Calculated properties

At the r2SCAN+rVV10 level, HNMe2 adsorbed on amorphous SiO2 with 4.1 Si-CH3 per nm² (not dissociated, surface concentration 0.69E14 cm-2) (remark: not checked against measurements; one small patch, and a learned potential made the glass) shows a ΔE$_{ads}$ (negative means binding) of -0.51 eV.